Simulation summary

pre-reaction complex of the gas-phase protolysis MoCl5 + H2O2 → Mo(OOH)Cl4 + HCl, total electron spin 1/2 | PBE0-D3(BJ)//ωB97X-D3(BJ) (remark: not checked against measurements) | H(298 K) − ΣH(free reactants, 298 K): -51.2 kJ/mol
near-interface O vacancy in Si4O5N2/Si(001), 1.9 Å into the amorphous Si4O5N2 from interface 1, total charge 0, reaction: Si-Si + H2 → Si-H + H-Si | r2SCAN+rVV10 + transition-state theory with a kT/h prefactor (remark: one path at one site in one model; not checked against measurements) | base-10 logarithm of the zero-point-corrected forward rate in s⁻¹ at 125 °C: -9.1 | base-10 logarithm of the zero-point-corrected forward rate in s⁻¹ at 400 °C: 0.1 | log10 k_−1 (k_−1 in s⁻¹, reverse step, ZPE-corrected) at 125 °C: -12.3 | log10 k_−1 (k_−1 in s⁻¹, reverse step, ZPE-corrected) at 400 °C: -1.8
loss of one F atom from adsorbed MoF5 to the surface, forming MoF4* and F*, on Si-terminated MoSi2(112) in the tetragonal phase | harmonic transition-state theory on optB88-vdW//rev-vdW-DF2 (remark: the same calculation in rev-vdW-DF2 missed its lab check on barriers; further bonds break past the saddle) | 200 °C forward rate constant, log10(k/s⁻¹): 10.9 | 300 °C forward rate constant, log10(k/s⁻¹): 11.2 | 400 °C forward rate constant, log10(k/s⁻¹): 11.4 | log10 of the backward rate constant in site⁻¹ s⁻¹ at 300 °C and unit coverages: 2.5 | log10 of the probability of reaction per surface impingement from the gas at 300 °C: 0.0
Si in place of Ru at the RuAl(110) / TaN(0001) (WC-type, Ta-terminated) coincidence interface, one solute per 1.51 nm² of interface, lattice-matched at 6:10 surface cells with a 24.7° twist, mismatch strain of 1.6% and -0.5% taken up by TaN | r²SCAN (remark: not checked against measurements; an idealized interface, with no sites tried inside the TaN; a lower, rearranged form isn't counted) | solute binding energy at the most stable site relative to a substitutional site in bulk RuAl, negative if bound: -0.16 eV
clean Co(0001), surface Co atom (bonded to 9 Co, and to C of the adsorbate; 0.1 Å above the adsorbate-free surface's top heavy atom; one of 3 alike) beside reacted GaEt3 (split into C4H10Ga (on Co) and C2H5 (on Co)), coverage 1.19 × 10¹⁴ cm⁻² | r2SCAN ΔSCF on r2SCAN+rVV10 geometries (remark: its lab check passed, but had no case like this; its calibration, in a metal, may not carry over; other products may be lower; about the mean of a spin-split line) | Co 2p3/2 binding energy (referenced to the Fermi level, calibrated to one measured line): 778.36 eV
4H-SiC (P63mc), F on C's site next to a vacancy of C, in its lowest form at each charge | DD-r2SCAN (remark: its two charges lie on unlike sites or axes; not checked against measurements) | (0/+) thermodynamic transition level above the valence band edge: 2.24 eV | pressure coefficient of the (+1/0) charge transition level with respect to the valence band edge: 7 meV/GPa | linear pressure coefficient of E_CBM − ε(+1/0): -4 meV/GPa
gas-phase addition reaction of MoOCl3 with NH3 giving Mo(NH2)(OH)Cl3 | transition-state theory with Eckart tunneling on PBE0-D3(BJ)//ωB97X-D3(BJ) (remark: not checked against measurements; may be far slower at low pressure; the pair may be trapped as a complex) | log₁₀ of the rate coefficient in cm³ molecule⁻¹ s⁻¹ at 100 °C in the high-pressure limit: -26.5 | log₁₀ of the rate coefficient in cm³ molecule⁻¹ s⁻¹ at 200 °C in the high-pressure limit: -24.1 | log₁₀ of the rate coefficient in cm³ molecule⁻¹ s⁻¹ at 300 °C in the high-pressure limit: -22.3 | log₁₀ of the rate coefficient in cm³ molecule⁻¹ s⁻¹ at 400 °C in the high-pressure limit: -21.1
Be-doped tetragonal (P42/nmc) ZrO2 with Be on 3.12% of cation sites and compensating vacancies on 1.56% of O sites, polar-phase (111) in-plane lattice, ε∥ = 0%, this phase in its lowest-energy epitaxial orientation, single quasirandom Zr31BeO63 supercell | r2SCAN+rVV10 (remark: this method missed its lab check) | direction-averaged clamped-strain static permittivity: 40.8 | out-of-plane static dielectric constant (constant strain, fourfold axis ~55° from the surface normal): 37.1 | smallest principal static relative permittivity, strain-clamped: 19.7 | median principal value of the static relative permittivity tensor, constant strain: 46.1 | greatest principal value of the static relative permittivity tensor at zero strain change: 56.7
amorphous Al2O3 film surface with an areal OH density of 7.2/nm², MoCl5 adsorbed on a full inhibitor layer of trichloro(propyl)silane (bound by Si(nPr)Cl3 + H* → SiC3H7Cl2* + HCl; 2.7 per nm²), supercell area of 1.11 nm² | transition-state theory on HSE06-D3(BJ)//r2SCAN+rVV10 (remark: not checked against measurements; one patch of a glass that a learned potential made; the slab has a lower form; with estimated vibrations) | Arrhenius activation energy of molecular desorption at 400 °C: 0.90 eV | log10(k_des/s⁻¹) for molecular desorption at 250 °C: 7.8 | log10(k_des/s⁻¹) for molecular desorption at 400 °C: 9.8 | log10(k_des/s⁻¹) for molecular desorption at 550 °C: 11.0
loss of F⁻ from SnH3F on gas-phase electron attachment to leave neutral SnH3 | PBE0-D3(BJ)//ωB97X-D3(BJ) (remark: not checked against measurements) | Eth (thermochemical, 0 K): 1.65 eV
supported Ru_4 cluster on 1L PtSe2 (1T polytype), lowest total energy among the structures sampled, no cluster-surface reaction | GGA-PBEsol (remark: the same calculation in r2SCAN+rVV10 missed its lab check; rests on an intact structure that is metastable against reacting with the surface) | binding energy per atom relative to isolated adatoms (positive = bound): 0.98 eV | single-atom removal energy, referenced to an isolated adatom on the surface: 2.18 eV | formation energy per atom relative to the bulk metal: 2.82 eV | average energy per atom needed to remove all atoms of the cluster from the surface to vacuum as free atoms: 4.95 eV
Hf3Ni2Si3 (Cmcm, #63), r²SCAN geometry, a < b < c setting | r²SCAN | areal ballistic conductance for transport normal to the (001) plane: 0.446 ×10¹⁵ S/m² | areal ballistic conductance for transport normal to the (100) plane: 0.315 ×10¹⁵ S/m² | areal ballistic conductance for transport normal to the (010) plane: 0.448 ×10¹⁵ S/m² | areal ballistic conductance for transport normal to the (110) plane: 0.345 ×10¹⁵ S/m² | areal ballistic conductance for transport normal to the (101) plane: 0.332 ×10¹⁵ S/m² | areal ballistic conductance for transport normal to the (011) plane: 0.442 ×10¹⁵ S/m²
cubic scandium dodecaboride | rev-vdW-DF2 | phonon cutoff frequency ν_max, excluding LO–TO splitting: 1096 cm⁻¹ | ZPE: 0.116 eV/atom | molar vibrational entropy at 298 K (per mole of formula units): 123.9 J/(mol K)
amorphous Si:H at 10 at.% H concentration (cell composition H12Si108), reaction Si-Si + NH3 → Si-NH2 + H-Si of one molecule with one Si-Si bond, at the bond giving the lowest saddle point located | PBE0-D3(BJ) on r2SCAN+rVV10 geometries (remark: barely checked against measurements; a learned potential made the glass; probably about 0.2 eV too low, to judge by coupled cluster on molecules; includes the molecule's move from another atom, where it may react more easily) | Ea (from the molecule's lowest state next to the bond): 1.73 eV
WSi2 (tungsten disilicide) (I4/mmm, #139), C11b structure, uniaxial strain perpendicular to (001), in-plane lattice parameters fixed | r²SCAN (remark: past the first instability in r2SCAN) | true stress at 12% tensile strain: 38.0 GPa | true stress at 15% tensile strain: 39.5 GPa | true stress at 18% tensile strain: 39.2 GPa | true stress at 21% tensile strain: 37.2 GPa
gaseous GeMe2(OPh), name: dimethyl(phenoxo)germanium | ωB97M-V//ωB97X-D3(BJ) (remark: not checked against measurements) | electron affinity (adiabatic): 2.02 eV
clean W(110), tetrakis(dimethylamido)molybdenum adsorbed on a full inhibitor layer of butanethiol (bound by BuSH → C4H9* + S* + ½ H2; 2.7 per nm²), at a gas pressure of 10 Pa, in a 1.48 nm² simulation cell | transition-state theory on r2SCAN+rVV10 (remark: not checked against measurements; with estimated vibrations) | log10 θeq of the intact molecule at 250 °C, neglecting reactions: -6.2
underdense amorphous InGaZnO4 of density 4.75 g/cm³, O atom (bonded to 3 In; 3.12 Å from the defect) at an O vacancy holding two H (charge +2; as one H on metal and a hydroxyl; the missing O was bonded to 2 In, 1 Ga and 1 Zn; nearest metals Zn at 2.0 Å, Ga at 2.1 Å, In at 2.6 Å, In at 2.7 Å and Ga at 3.3 Å) | HSE06 on r2SCAN geometries (remark: such values missed their lab check; a learned potential made the glass) | ¹⁷O QCC (C_Q): 5.58 MHz
Si-O bond-breaking step in the wet etch of Si(OH)3-OZr(OH)3 (cluster model of Zr silicate) by aqueous F⁻, associative alternative to the lowest reaction path identified, at 1 M etchant with 3 more explicit waters | ωB97M-V/C-PCM//B3LYP-D4 (remark: this method missed its lab check; the metal has fewer neighbors than in many solids, so may react far more easily than its film; the metal may hold too few waters; forms with a further bridge, which can be much lower, were left out) | Gibbs energy of activation at 25 °C taken as the largest increase from the reactants or any preceding minimum: 72.0 kJ/mol
amorphous SiBCN containing 8 atomic percent hydrogen (modeled as Si28B24N54C8H10), one CO2 molecule, lowest-energy site in one cell, centered 2.78 Å from the nearest atom of the pristine glass, shortest contact O–H 2.21 Å | r2SCAN+rVV10 (remark: not checked against measurements; the glass is a bond-switching model; for the intact gas, which may also react with the glass) | ΔE_sol (free gas → dissolved state, negative if exothermic): -0.60 eV | zero-point energy correction to the solution energy: 0.03 eV
BuPO3H2 adsorbed on hydroxylated monoclinic HfO2(-111), with 2.3 terminal OH and 2.3 bridging OH per nm², coverage 0.76 per nm², intact | r2SCAN+rVV10 (remark: at best metastable, as a reacted form is lower in r2SCAN+rVV10) | length of the shortest adsorbate-to-surface O-Hf bond: 2.11 Å | shortest hydrogen bond (O-H···O), adsorbate H to acceptor: 1.42 Å | largest O-H bond length change upon adsorption: 0.093 Å | largest P-O bond length change upon adsorption: -0.058 Å | largest change in d(C–C) from the free to the adsorbed molecule: 0.012 Å
the reaction Mo(PhMe)2* + O* → Mo(PhMe)* + cyclo[C(CH3)(O)CHCHCHCHCH]* on Mo(110) | RPBE//rev-vdW-DF2 (remark: the path may rise further; only an estimate, as no saddle converged) | ETS − EIS, with the reactants adsorbed separately as the initial state: 1.05 eV
wurtzite GaN (P63mc), Br on N's site, charge +2, no free-carrier scattering, 1e20 defects/cm³, 300 K, relaxation-time approximation | r2SCAN + T-matrix and Boltzmann transport (remark: this method missed its lab check on dopants that give free carriers; the defect's scattering is probably a little low) | frequency below which phonons carry 50% of the heat: 1.8 THz | phonon mean free path (MFP) at which cumulative κ reaches 50% of the total: 1100 nm
sinoite (disilicon dinitride oxide), O antisite on the N site (O_N), charge -1, C1 symmetry, atom: the defect's O, with 2 Si as neighbours | r²SCAN | largest principal self-force constant with all other atoms frozen: 54.5 eV/Å² | middle eigenvalue of the on-site force-constant matrix with all other atoms held fixed: 12.7 eV/Å² | minimum principal value of the onsite force-constant tensor Φii (all other atoms clamped): 5.64 eV/Å²
formation of [SiH2]⁻ together with rearranged [NSi2H6]⁺ by electron impact on SiH2(NSi2H6)(g) | ωB97M-V//ωB97X-D3(BJ) (remark: not checked against measurements) | Eth (thermochemical, 0 K): 8.35 eV
wet-etch step in which HF and H3O⁺ in water jointly break the Ge-O bond of the GeO2 cluster model GeF3-OGe(OH)3, associative route in 1 M pre-associated etchant with 3 extra explicit solvent waters | LC-ωPBE-D3(BJ)/SMD//B3LYP-D4 (remark: this method missed its lab check) | Gibbs energy of activation at 25 °C taken as the largest increase from the reactants or any preceding minimum: 42.1 kJ/mol | log10 of the reaction rate per bond in 1/s from the Eyring equation at 25 °C with the preassociated etchant complex at 1 M: 5.4
substitutional Al at a lattice site 2.3 Å below the stepped Ru(10-15) surface | RPBE on rescaled rev-vdW-DF2 geometries (remark: the same calculation in rev-vdW-DF2 missed its lab check on pure metals) | Al_Ru defect formation energy with chemical potentials from solid Al and solid Ru: -1.07 eV | E_segr from a like site at 3.9 Å depth to this site (negative if exothermic): -0.28 eV
Pnma Rh2Si(010) with 7.5 O atoms per nm², deposited at random and annealed, mean of 2 samples, 80 Å² surface cell | r2SCAN + Boltzmann transport (remark: this method missed its lab check on pure metals; a wider cell would probably scatter more) | fraction of drift momentum lost in surface scattering, 1 - p (0 if specular): 0.633 | resistivity size-effect coefficient per surface, Δρ × t, thick-film limit, average over current directions: 14.87 μΩ cm nm | (ρ − ρ_bulk)·d per surface of a thick film, current parallel to [100]: 19.79 μΩ cm nm | (ρ − ρ_bulk)·d per surface of a thick film, current parallel to [001]: 9.95 μΩ cm nm
Lu-doped polar orthorhombic ZrO2 (Pca2₁) with Lu on 12.5% of cation sites and charge-compensating vacancies on 3.12% of O sites, no applied stress, one quasirandom Zr28Lu4O62 supercell, single-domain homogeneous reversal by way of the T phase (P4_2/nmc) | r²SCAN (remark: the same calculation in r2SCAN+rVV10 missed its lab check; real films switch at far lower fields) | intrinsic Ec from the steepest slope of the path (forward): 5.9 MV/cm | intrinsic coercive field from max. dE/dP along the path, backward switching: 6.6 MV/cm
t-BaTiO3(001) (space group P4mm) between VN(001) electrodes in short circuit, 17 cation planes thick, ending in BaO, rock-salt VN strained to fit the film, abrupt single-domain model | r2SCAN+rVV10 (remark: not checked against measurements; carriers spilled into the film in r2SCAN+rVV10, so barriers and fields reflect a pinned band edge, not the interface) | out-of-plane polarization of the mid-film structure, evaluated at zero field: 38.5 μC/cm2 | electric displacement at the centre of the film: 39.3 μC/cm2
gaseous LaCl2, name: lanthanum dichloride | ωB97X-D3(BJ) | zero-point energy: 0.047 eV
gas-phase addition reaction of MoO2F2 with H2 giving Mo(OH)2F2 | PW6B95-D3(BJ)//ωB97X-D3(BJ) (remark: not checked against measurements) | enthalpy of the singlet transition state relative to the separated reactants at 298 K: 199.3 kJ/mol